Formula  Space group  System  Functional  Remark  Result
ZnInGaO4  R3m  Sr on Ga's site  DD-RSH-CAM  -  nearest-neighbour distance dNN of Sr (neighbour: O), charge +1 2.16 Å; Sr displacement from the ideal lattice site, charge state +1 0.65 Å; nearest-neighbour distance dNN of Sr (neighbour: O), charge 0 2.23 Å; Sr displacement from the ideal lattice site, charge state 0 0.02 Å; nearest-neighbour distance dNN of Sr (neighbour: O), charge -1 2.24 Å; Sr displacement from the ideal lattice site, charge state -1 0.04 Å
a-SiO2 with a surface OH coverage of 4.1 per nm²  -  reaction O-H* + Ru(EtCp)2 → O-Ru(EtCp)* + EtCpH (Ru(EtCp)2 = bis(ethylcyclopentadienyl)ruthenium) at a full inhibitor layer of 1,3-dimethylimidazol-2-ylidene (bound by IMe + H* → C5H9N2*; 0.7 per nm²), 1.45 nm² cell  optB88-vdW//r2SCAN+rVV10  not checked against measurements; one patch of a glass that a learned potential made; the slab has a lower form  energy of the transition state with respect to the separated reactants 0.65 eV; activation barrier from the adsorbed state 1.86 eV; reaction energy with the products still adsorbed, referenced to the separated reactants -0.33 eV; E(separated products) − E(separated reactants) 1.54 eV